non-crystalline SiO2 with 4.1 surface OH per nm², reaction O-H* + SiMe3Cl → O-SiMe3* + HCl (first ligand exchange), 1.45 nm² cell
functional: transition-state theory on ωB97M-V//r2SCAN+rVV10
remark: r2SCAN+rVV10 missed its lab check on barriers; one patch of a glass that a learned potential made; the reference surface relaxed to a lower form
log10[k(300 °C)/s⁻¹], starting from the adsorbed state: -0.1
log10[k(400 °C)/s⁻¹], starting from the adsorbed state: 1.6

amorphous InGaZnO4 with 6.9 OH per nm², intact adsorbed GaCl3, coverage 0.86 per nm²
functional: r2SCAN on r2SCAN+rVV10 geometries
remark: one small patch, and a learned potential made the glass; the surface is metastable, as it has a lower form; at best metastable, as a reacted form is lower
adsorbate-induced vacuum level shift relative to the adsorbate-free surface: 0.63 eV